Simulation summary

Compound & Space group & Method & Highest spin moment of any atom [Bohr magnetons] \\
\hline
CaCoP$_2$O$_7$ & #2 & r²SCAN & 2.720 \\